| crystal | system | functional | remark | result |
|---|---|---|---|---|
| substrate-free Hf0.5Zr0.5O2 film with a thickness of 8 cation layers, cut parallel to the (001) plane of the polar Pca21 crystal | polar axis c, Hf and Zr in alternate planes, with 2 × (O replaced by 2 F) on each face per 26 Å² cell, faces named by its polarization as cut | LDA on r²SCAN+rVV10 geometries | not checked against measurements; the film left that phase as it relaxed, and what it became depends on the search | excess energy normalised to surface area, averaged over both sides, taking the crystal and free HF and H2O at 0 K as zero -1.621 J m-2; formation energy relative to bulk monoclinic P21/c and gas-phase HF and H2O at 0 K -290.6 meV per cation; E_vac at the face with positive polarisation charge referenced to E_vac at the face with negative polarisation charge 0.00 eV |
| substrate-free ZrO2 film with a thickness of 2 cation layers, cut parallel to the (010) plane of the polar Pca21 crystal | polar axis c, bare | LDA on r²SCAN+rVV10 geometries | not checked against measurements; the film left that phase as it relaxed, and what it became depends on the search | surface excess energy per unit area relative to the parent crystal, averaged over both sides 1.545 J m-2; relative energy with the bulk monoclinic (P21/c) phase set to zero 1333.1 meV per cation; absolute vacuum-level difference between the two surfaces 0.00 eV |
| slab model of the cubic HfO2 (111) surface (Fm-3m, free-standing, 5 cation layers) | with 4 H2O taken up on each face per 44 Å² cell | r²SCAN on r²SCAN+rVV10 geometries | not checked against measurements; the film left that phase as it relaxed, and what it became depends on the search | slab energy in excess of the bulk crystal and free H2O at 0 K, divided by the total area of both surfaces -0.659 J m-2; relative energy ΔE taking the bulk m-phase (P21/c) and isolated H2O at 0 K as zero 52.2 meV per cation |